## Sn2Ge2TeSe3 (space group Cm)
DFT-PBE results
volume: 27.8 Å³/atom

## CdSnAs2 (space group No. 166)
PET-OMAD-S (machine-learned potential) results
volume: 22.3 Å³/atom